{"formula": "(100)-oriented Cd3 S1 Se2 surface", "sg": "Imm2, no. 44", "case": "film thickness 8.6 Å", "xc": "r2SCAN", "theoretical bandgap [eV]": 1.84}
{"formula": "I2 O6 S1", "sg": "C2/c, no. 15", "case": "2D sheet, 1L nanosheet", "xc": "PBEsol", "conduction band minimum below the vacuum level [eV]": 5.31}
{"formula": "(101)-oriented C16 Zr2Ni surface", "case": "film thickness 8.2 Å", "xc": "MACE-MPA-0 (machine-learned potential)", "surface energy per unit area [J m-2]": 1.72}
{"formula": "Ba2 La1 O6 Sb1", "sg": "R-3, no. 148", "case": "neutral antimony-on-lanthanum antisite (Sb(La)), 40-site supercell", "xc": "HSE06", "theoretical largest spacing between adjacent energy levels near the Fermi level [eV]": 3.753, "theoretical occupied-unoccupied gap [eV]": 3.753}
{"formula": "Ti2TaNbSi8", "sg": "Cm", "case": "neutral Si vacancy (site 4 of 6), 24-atom cell", "xc": "PBEsol", "mean outward NN displacement Δr around the defect [angstrom]": -0.016, "largest displacement of a host atom [angstrom]": 0.190}
{"formula": "(11-20)-oriented Mn1 N2 Na2 surface", "sg": "P-3m1, no. 164", "case": "film thickness 5.9 Å", "xc": "PBEsol", "remark": "doubtful", "surface energy per unit area [J m-2]": -0.07}
{"formula": "wurtzite GaP", "xc": "PBE", "remark": "doubtful: it includes the strain energy of another functional's geometry", "ΔHf [eV atom⁻¹]": -0.37, "measured": "GaP (zincblende, F-43m): formation enthalpy = -0.5203 eV/atom (298.15 K)"}
{"formula": "GaAl3N4", "sg": "Pm", "case": "neutral Ga vacancy, 32-atom cell", "xc": "PBE", "mean outward NN displacement Δr around the defect [angstrom]": 0.158, "largest displacement of a host atom [angstrom]": 0.175}
{"formula": "Co1 Fe2 O3", "sg": "I4/mmm, no. 139", "xc": "PBEsol", "largest on-site spin moment [Bohr magnetons]": 3.668}
{"formula": "petříčekite (CuSe2)", "case": "cadmium replacing copper (Cd(Cu)), site fraction 1/8", "xc": "PBEsol", "lattice parameter a [angstrom]": 5.008, "b [angstrom]": 6.189, "c-axis lattice parameter [angstrom]": 3.779, "average of the 6 shortest interatomic distances from the doping site [angstrom]": 2.754, "relative change in mean atomic volume [%]": 3.477}
{"formula": "MnP-type PdGe", "sg": "Pnma", "xc": "LAK", "DOS within ~0.4 eV of EF [states/eV per atom]": 0.247}
{"formula": "Ga3 Ir1", "sg": "P4_2/mnm, no. 136", "case": "manganese replacing iridium (Mn(Ir)), 12.5% Mn substitution", "xc": "PBEsol", "DOS within ~0.4 eV of EF [states/eV per atom]": 0.295}
{"formula": "Ta2Nb2As4SbP3", "sg": "Cm", "xc": "PET-OMat-S (machine-learned potential)", "volume [Å³ per atom]": 18.2}
{"formula": "VSn2S2Se4", "sg": "C2/m", "case": "sheet, 2 layers", "xc": "PBE+D3(BJ)", "thickness between the outermost atoms [angstrom]": 9.328, "avg. interlayer spacing [angstrom]": 5.794}
{"formula": "S2 W1", "case": "2D sheet, biaxially strained in-plane by +1.2%", "xc": "GFN1-xTB (tight binding)", "theoretical largest spacing between adjacent energy levels near the Fermi level [eV]": 2.302, "theoretical occupied-unoccupied gap [eV]": 2.302}
{"formula": "Co2 Fe1 Sb2 W1", "sg": "Pmma, no. 51", "xc": "PBEsol", "DOS within ~0.4 eV of EF [states/eV per atom]": 1.074, "degree of spin polarisation around EF [%]": -32.37, "largest on-site spin moment [Bohr magnetons]": 2.362}
{"formula": "WPtNi", "sg": "Imm2", "case": "(100) surface, 5.4 Å film", "xc": "LDA", "DOS within ~0.2 eV of EF [states/eV per atom]": 0.693}
{"formula": "VSnS4", "sg": "C2/m", "xc": "rVV10", "lattice parameter a [angstrom]": 12.80, "b [angstrom]": 3.532, "c-axis lattice parameter [angstrom]": 6.388, "density [g/cm³]": 3.942, "mean nearest-neighbour (NN) spacing [angstrom]": 2.442, "cell angle beta (conventional cell) [°]": 119.7}
{"formula": "Sc2In2AlN5", "sg": "C2/m", "case": "(100) surface, 4.6 Å film", "xc": "PBE", "remark": "doubtful: it includes the strain energy of another functional's geometry", "surface energy per unit area [J m-2]": 2.26}
{"formula": "Zr2InC MAX phase", "case": "neutral indium-site vacancy (V(In)), 32-site supercell", "xc": "r2SCAN", "mean outward NN displacement Δr around the defect [angstrom]": 0.001, "largest displacement of a host atom [angstrom]": 0.030}
{"formula": "(11-20)-oriented Co2 Ni1 Si6 surface", "sg": "P-3m1, no. 164", "case": "film thickness 5.7 Å", "xc": "PBEsol", "surface energy per unit area [J m-2]": 1.88}
{"formula": "Ge2 Sb2 Se5", "sg": "Cm, no. 8", "xc": "PBE", "remark": "doubtful: it includes the strain energy of another functional's geometry", "ΔHf [eV atom⁻¹]": -0.19}
{"formula": "Ti2PtNiSi2", "sg": "Pmn21", "case": "neutral Pt vacancy, 24-atom cell", "xc": "r2SCAN", "mean outward NN displacement Δr around the defect [angstrom]": -0.062, "largest displacement of a host atom [angstrom]": 0.218}
{"formula": "(110)-oriented R-Nb2O5 surface", "sg": "C2/m, no. 12", "case": "film thickness 3.7 Å", "xc": "PBEsol", "conduction band minimum below the vacuum level [eV]": 4.10, "measured": "Nb2O5 (phase not stated): electron affinity = 4.25 eV (from conduction band minimum versus vacuum)"}